First-principles data

Within ωB97M-V//r2SCAN+rVV10, Si(nPr)(OMe)3 adsorbed on bare α-MoO3(010) (coverage 0.77 per nm², intact) (remark: not checked against measurements; at best metastable, as a reacted form is lower in r2SCAN+rVV10) is found to have an E_ads (negative for stable adsorption) of -0.55 eV.
An O atom (bonded to 3 Ru of the surface) of adsorbed atomic O on bare Ru(0001) (coverage 0.99 per nm²) was studied in RPBE ΔSCF on r2SCAN+rVV10 geometries, where its Fermi-referenced O 1s XPS binding energy calibrated to a single measured peak equals 530.43 eV.